{"formula": "Ti2NbAl9", "sg": "C2/m", "xc": "MACE-MPA-0 (machine-learned potential)", "remark": "without LO-TO splitting", "highest Γ-point phonon frequency [cm-1]": 367}